DFT results

At the rev-vdW-DF2 level, an ordered monolayer of the aminosilane C14H16F17NSi (O-H* + R-SiMe2(NMe2) → O-SiMe2R* + HNMe2, R = 1H,1H,2H,2H-perfluorodecyl) on hydroxylated monoclinic ZrO2(-111), with 4.5 bridging OH per nm² (2.25 molecules per nm², 1 per cell) (remark: this kind of calculation missed its lab check; such changes were mostly too negative) shows a coating-induced vacuum level shift without band bending of 0.34 eV. At the r2SCAN+rVV10 on rev-vdW-DF2 geometries level, an ordered monolayer of the alcohol C4H10O (R-OH → RO* + H*, R = butyl, H* on a surface anion) on bare tetragonal SrTiO3(001), SrO-ended (coverage 4.95 molecules nm⁻², 3 per surface cell) (remark: this kind of calculation missed its lab check; such changes were mostly too negative) shows a coating-induced vacuum level shift without band bending of 2.06 eV. At the optB88-vdW on rev-vdW-DF2 geometries level, an ordered monolayer of the thiol C18H38S (R-SH → RS* + H*, R = octadecyl, H* on a surface anion) on clean (110) facet of RuO$_2$ (coverage 3.4 molecules nm⁻², 2 per surface cell) (remark: this kind of calculation missed its lab check; r2SCAN+rVV10's magnetism here may be an artefact; such changes were mostly too negative; noisy by about 0.05 eV; without spin, though the layer may be magnetic) shows a work function shift ΔΦ on coating of -0.93 eV. At the rev-vdW-DF2 level, an ordered monolayer of the phosphonic acid C6H7O3P (R-PO(OH)2 → RPO3H* + ½ H2, R = phenyl) on bare θ-TaN(0001), ending in Ta (coverage 3.36 molecules nm⁻², 1 per surface cell) (remark: this kind of calculation missed its lab check; such changes were mostly too negative; a packing that reacted further is lower, so the layer may not last) shows a work function shift ΔΦ on coating of -3.15 eV. At the BEEF-vdW on rev-vdW-DF2 geometries level, an ordered monolayer of the phosphonic acid C8H19O3P (R-PO(OH)2 → RPO3* + H2, R = octyl) on bare (111)-oriented silver surface (coverage 3.47 molecules nm⁻², 1 per surface cell) (remark: this kind of calculation missed its lab check; such changes were mostly too negative) shows a work function shift ΔΦ on coating of 0.45 eV. At the rev-vdW-DF2 level, an ordered monolayer of the thiol C10H5F17S (R-SH → RS* + ½ H2, R = 1H,1H,2H,2H-perfluorodecyl) on clean (100) facet of ZrN (coverage 3.18 molecules nm⁻², 2 per surface cell) (remark: this kind of calculation missed its lab check; such changes were mostly too negative) shows a work function shift ΔΦ on coating of 2.05 eV. According to r2SCAN+rVV10 on rev-vdW-DF2 geometries, an ordered monolayer of the amine C10H6F17N (R-NH2 → RNH2*, R = 1H,1H,2H,2H-perfluorodecyl) on bare (110)-oriented copper surface (coverage 3.72 molecules nm⁻², 2 per surface cell) (remark: this kind of calculation missed its lab check; such changes were mostly too negative; a thicker slab binds a little more weakly) has a work function shift ΔΦ on coating of -1.20 eV. At the rev-vdW-DF2 level, an ordered monolayer of the amine C10H6F17N (R-NH2 → RNH2*, R = 1H,1H,2H,2H-perfluorodecyl) on clean (100) facet of TiN (coverage 2.8 molecules nm⁻², 1 per surface cell) (remark: this kind of calculation missed its lab check; such changes were mostly too negative) shows a work function shift ΔΦ on coating of -0.35 eV. According to rev-vdW-DF2, an ordered monolayer of the alcohol C10H5F17O (R-OH → RO* + H*, R = 1H,1H,2H,2H-perfluorodecyl, H* on a surface anion) on clean wurtzite ZnO(10-10) (coverage 1.99 molecules nm⁻², 1 per surface cell) (remark: this kind of calculation missed its lab check; such changes were mostly too negative) has a coating-induced vacuum level shift without band bending of -0.51 eV. At the optB88-vdW on rev-vdW-DF2 geometries level, an ordered monolayer of the carboxylic acid C9H18O2 (R-COOH → RCOO* + H*, R = octyl, H* on a surface anion) on clean β-Ga$_2$O$_3$(010) slab (coverage 1.46 molecules nm⁻², 1 per surface cell) (remark: this kind of calculation missed its lab check; such changes were mostly too negative) shows a coating-induced vacuum level shift without band bending of -1.28 eV. According to BEEF-vdW on rev-vdW-DF2 geometries, an ordered monolayer of the aminosilane C16H37NSi (O-H* + R-SiMe2(NMe2) → O-SiMe2R* + HNMe2, R = dodecyl) on hydroxylated rutile SnO2(110), with 4.7 terminal OH and 4.7 bridging OH per nm² (coverage 2.33 molecules nm⁻², 1 per surface cell) (remark: this kind of calculation missed its lab check; sensitive to the slab's thickness; such changes were mostly too negative) has a coating-induced vacuum level shift without band bending of -0.14 eV. At the BEEF-vdW on rev-vdW-DF2 geometries level, an ordered monolayer of the phosphonic acid C18H39O3P (R-PO(OH)2 → RPO3H* + ½ H2, R = octadecyl) on bare NiAl(110) (3.46 molecules per nm², 2 per cell) (remark: this kind of calculation missed its lab check; such changes were mostly too negative) shows a work function shift ΔΦ on coating of -1.67 eV. According to r2SCAN+rVV10 on rev-vdW-DF2 geometries, an ordered monolayer of the aminosilane C14H16F17NSi (O-H* + R-SiMe2(NMe2) → O-SiMe2R* + HNMe2, R = 1H,1H,2H,2H-perfluorodecyl) on 4H-SiC(0001) surface with 1 ML OH (one per outermost Si atom) (coverage 2.04 molecules nm⁻², 1 per surface cell) (remark: this kind of calculation missed its lab check; on the hexagonally stacked one of this polytype's two terraces; such changes were mostly too negative; the uncoated slab has two close forms, which differ in work function; the reference surface relaxed to a lower form) has a coating-induced vacuum level shift without band bending of 0.27 eV. According to optB88-vdW on rev-vdW-DF2 geometries, an ordered monolayer of the silanetriol C12H28O3Si (O-H* + R-Si(OH)3 → O-Si(OH)2R* + H2O, R = dodecyl) on Si(111), with one OH on each top Si atom (coverage 3.13 molecules nm⁻², 2 per surface cell) (remark: this kind of calculation missed its lab check; such changes were mostly too negative; the silanes aren't cross-linked) has a coating-induced vacuum level shift without band bending of 0.41 eV. According to r2SCAN+rVV10 on rev-vdW-DF2 geometries, an ordered monolayer of the carboxylic acid C7HF5O2 (R-COOH → RCOO* + H*, R = pentafluorophenyl, H* on a surface anion) on bare rutile TiO$_2$(110) (coverage 2.09 molecules nm⁻², 2 per surface cell) (remark: this kind of calculation missed its lab check; sensitive to the slab's thickness; such changes were mostly too negative) has a coating-induced vacuum level shift without band bending of -0.60 eV. According to BEEF-vdW on rev-vdW-DF2 geometries, an ordered monolayer of the thiol C10H5F17S (R-SH → RS* + H*, R = 1H,1H,2H,2H-perfluorodecyl, H* on a surface anion) on pristine α-Al$_2$O$_3$(1-102) (coverage 2.74 molecules nm⁻², 2 per surface cell) (remark: this kind of calculation missed its lab check; such changes were mostly too negative) has a coating-induced vacuum level shift without band bending of 0.60 eV. At the rev-vdW-DF2 level, an ordered monolayer of the phosphonic acid C6H2F5O3P (R-PO(OH)2 → RPO3H* + ½ H2, R = pentafluorophenyl) on bare (110)-oriented molybdenum surface (coverage 4.09 molecules nm⁻², 2 per surface cell) (remark: this kind of calculation missed its lab check; such changes were mostly too negative) shows a work function shift ΔΦ on coating of -0.79 eV. According to BEEF-vdW on rev-vdW-DF2 geometries, an ordered monolayer of C6H6O (R-OH → RO* + ½ H2, R = phenyl) on bare (111)-oriented gold surface (coverage 4.58 molecules nm⁻², 2 per surface cell) (remark: this kind of calculation missed its lab check; such changes were mostly too negative; without the herringbone reconstruction) has a work function shift ΔΦ on coating of -0.41 eV. At the rev-vdW-DF2 level, an ordered monolayer of the carboxylic acid C9H18O2 (R-COOH → RCOO* + ½ H2, R = octyl) on clean β-Mo$_2$N(001) slab (coverage 5.54 molecules nm⁻², 1 per surface cell) (remark: this kind of calculation missed its lab check; r2SCAN+rVV10's magnetism here may be an artefact; such changes were mostly too negative) shows a work function shift ΔΦ on coating of -1.03 eV. At the optB88-vdW on rev-vdW-DF2 geometries level, an ordered monolayer of the alcohol C18H38O (R-OH → RO* + ½ H2, R = octadecyl) on bare (111)-oriented aluminum surface (coverage 4.84 molecules nm⁻², 1 per surface cell) (remark: this kind of calculation missed its lab check; such changes were mostly too negative; noisy by about 0.05 eV; a thicker slab binds a little more weakly) shows a work function shift ΔΦ on coating of -1.65 eV. According to BEEF-vdW on rev-vdW-DF2 geometries, an ordered monolayer of the amine C4H11N (R-NH2 → RNH2*, R = butyl) on bare (0001)-oriented titanium surface (coverage 4.49 molecules nm⁻², 1 per surface cell) (remark: this kind of calculation missed its lab check; r2SCAN+rVV10's magnetism here may be an artefact; such changes were mostly too negative; without spin, though the layer may be magnetic) has a work function shift ΔΦ on coating of -2.58 eV. According to BEEF-vdW on rev-vdW-DF2 geometries, an ordered monolayer of the amine C4H11N (R-NH2 → RNH2*, R = butyl) on bare (111)-oriented nickel surface (coverage 5.5 molecules nm⁻², 2 per surface cell) (remark: this kind of calculation missed its lab check; such changes were mostly too negative) has a work function shift ΔΦ on coating of -3.29 eV. At the BEEF-vdW on rev-vdW-DF2 geometries level, an ordered monolayer of the thiol C12H26S (R-SH → RS* + ½ H2, R = dodecyl) on unpassivated tetragonal W$_2$N(001) slab with the β-Mo$_2$N structure (coverage 3.64 molecules nm⁻², 2 per surface cell) (remark: this kind of calculation missed its lab check; such changes were mostly too negative) shows a work function shift ΔΦ on coating of -0.78 eV. According to BEEF-vdW on rev-vdW-DF2 geometries, an ordered monolayer of the sulfonic acid C6H6O3S (R-SO3H → RSO3* + ½ H2, R = phenyl) on bare (0001)-oriented ruthenium surface (coverage 4.54 molecules nm⁻², 2 per surface cell) (remark: this kind of calculation missed its lab check; such changes were mostly too negative) has a work function shift ΔΦ on coating of -2.83 eV. At the optB88-vdW on rev-vdW-DF2 geometries level, an ordered monolayer of C6H6O (R-OH → RO* + ½ H2, R = phenyl) on bare (111)-oriented platinum surface (coverage 3.75 molecules nm⁻², 1 per surface cell) (remark: this kind of calculation missed its lab check; such changes were mostly too negative; noisy by about 0.05 eV) shows a work function shift ΔΦ on coating of -1.95 eV. At the r2SCAN+rVV10 on rev-vdW-DF2 geometries level, an ordered monolayer of the phosphonic acid C6H7O3P (R-PO(OH)2 → RPO3H* + ½ H2, R = phenyl) on bare TiC(100) (4.29 molecules per nm², 2 per cell) (remark: this kind of calculation missed its lab check; such changes were mostly too negative) shows a work function shift ΔΦ on coating of -0.48 eV. At the r2SCAN+rVV10 on rev-vdW-DF2 geometries level, an ordered monolayer of the amine C10H6F17N (R-NH2 → RNH2*, R = 1H,1H,2H,2H-perfluorodecyl) on bare (111)-oriented palladium surface (coverage 2.54 molecules nm⁻², 1 per surface cell) (remark: this kind of calculation missed its lab check; r2SCAN+rVV10's magnetism here may be an artefact; such changes were mostly too negative) shows a work function shift ΔΦ on coating of -1.30 eV. At the rev-vdW-DF2 level, an ordered monolayer of the thiol C2H6S (R-SH → RS* + H*, R = ethyl, H* on a surface anion) on clean (10-10) facet of AlN (coverage 4.32 molecules nm⁻², 2 per surface cell) (remark: this kind of calculation missed its lab check; such changes were mostly too negative) shows a coating-induced vacuum level shift without band bending of -0.52 eV. According to optB88-vdW on rev-vdW-DF2 geometries, an ordered monolayer of the carboxylic acid C8H8O2 (R-COOH → RCOO* + H*, R = benzyl, H* on a surface anion) on clean (111) facet of Cu$_2$O (coverage 4.84 molecules nm⁻², 3 per surface cell) (remark: this kind of calculation missed its lab check; such changes were mostly too negative; a non-stoichiometric surface may be more stable; not every molecule is bonded to the surface; protons moved, so the layer isn't quite the equation's product; includes a rearrangement of the surface) has a coating-induced vacuum level shift without band bending of -1.22 eV. At the optB88-vdW on rev-vdW-DF2 geometries level, an ordered monolayer of the thiol C12H23F3S (R-SH → RS* + ½ H2, R = 12,12,12-trifluorododecyl) on bare Rh(111) (3.22 molecules per nm², 1 per cell) (remark: this kind of calculation missed its lab check; such changes were mostly too negative; noisy by about 0.05 eV) shows a work function shift ΔΦ on coating of -0.25 eV. According to BEEF-vdW on rev-vdW-DF2 geometries, an ordered monolayer of the thiol C11H25NS (R-SH → RS* + ½ H2, R = 11-aminoundecyl) on bare RuAl(110) (3.99 molecules per nm², 1 per cell) (remark: this kind of calculation missed its lab check; r2SCAN+rVV10's magnetism here may be an artefact; such changes were mostly too negative) has a work function shift ΔΦ on coating of -0.33 eV. At the r2SCAN+rVV10 on rev-vdW-DF2 geometries level, an ordered monolayer of the phosphonic acid C6H7O3P (R-PO(OH)2 → RPO3H* + H*, R = phenyl, H* on a surface anion) on clean (10-10) facet of GaN (coverage 3.04 molecules nm⁻², 1 per surface cell) (remark: this kind of calculation missed its lab check; such changes were mostly too negative; protons moved, so the layer isn't quite the equation's product) shows a coating-induced vacuum level shift without band bending of 0.41 eV.